DFT results

InAgLaSr, (110)-cut slab, approx. thickness 8 Å, Zn instead of the outermost In by r2SCAN => calculated energy band gap 0.00 eV
MnCu3N (Pm-3m) by PBEsol+DMFT => calculated energy band gap 0.00 eV
Co3IrNb2(10-10) (P63/mmc), 8.2 Å thick layer by HSE06 => calculated energy band gap 0.00 eV
RhCaSiN(100) (P4/nmm), 7.7 Å thick layer by r2SCAN => calculated energy band gap 0.00 eV
Al6ScZrHf2 (C2) by vdW-DF2 => calculated energy band gap 0.00 eV
ordered Al0.5In1.5O3 (Imm2) by HSE06 => calculated energy band gap 2.59 eV
Hf3CP (Cmcm) by HSEsol => calculated energy band gap 0.00 eV
In3Ni7(010) (C2/m), 5.7 Å thick layer by PBEsol => calculated energy band gap 0.00 eV
PdZnIr2La2 (C2/m) by r2SCAN+SOC => calculated energy band gap 0.00 eV
SnCu2Sc2(100) (Cmmm), 8.3 Å thick layer by HSE06 => calculated energy band gap 0.00 eV
Zr3Se4Te2 (C2/m) by LDA => calculated energy band gap 0.00 eV
strontium tungsten oxide(010) (P2/c), 11.6 Å thick layer by HISS => calculated energy band gap 6.18 eV
HfSeHBr (R3m) by HISS+SOC => calculated energy band gap 2.85 eV
ordered GaTe0.5S0.5 (Cm) by HSE06+D3(BJ) => calculated energy band gap 1.34 eV
Ga4Al2N3As3 (R3) by PBEsol => calculated energy band gap 0.00 eV
YSr2S3(11-20) (P-3m1), 8.1 Å thick layer by HSE06 => calculated energy band gap 0.00 eV
silver nickel oxide(100) (C2/m), 15.6 Å thick layer by HSE06 => calculated energy band gap 1.07 eV
NbVRu2 (P4/mmm), (110) surface, 4.1 Å film by HSE06 => calculated energy band gap 0.00 eV
Ni2Hf2Mg, (100)-cut slab, film thickness ~7 Å, plane indexed on the ordered lattice, Sc replacing the outermost Hf atoms by HISS => calculated energy band gap 0.00 eV
CuZn3Ga (Cmcm), (110) surface, 8.1 Å film by r2SCAN+rVV10 => calculated energy band gap 0.00 eV
MnBaP2Se8 (P-3) by PBEsol+DMFT => calculated energy band gap 0.48 eV
K2NaSbO4 (I-4) by HISS+SOC => calculated energy band gap 5.39 eV
Bi2CuCs5(11-20) (R-3m), 6.4 Å thick layer by HSE06 => calculated energy band gap 0.43 eV
Hg2Cd2STe3 (Cm) by HISS => calculated energy band gap 0.59 eV
Ni2Co6Fe (C2/m) by PBEsol => calculated energy band gap 0.00 eV
HBiSe2O6 (Cc), atomically thin sheet, layer count 1 by rVV10 => calculated energy band gap 3.60 eV
aluminium monosulfide (Fm-3m) by PBEsol => calculated energy band gap 0.00 eV
ZrTiZnGa (I-4m2) by HISS+SOC => calculated energy band gap 0.00 eV
GaInAg2Y4(11-20) (R-3m), 12.8 Å thick layer by HSE06 => calculated energy band gap 0.00 eV
NaO2Cl(100) (C2/c), 8.7 Å thick layer by HSE12 => calculated energy band gap 5.21 eV
ordered Ga0.5Al0.5N(010) (Pna21), 12.6 Å thick layer by HSE06 => calculated energy band gap 3.81 eV
YZrP2 (R-3m), (10-10) surface, 11.0 Å film by HSE06 => calculated energy band gap 0.00 eV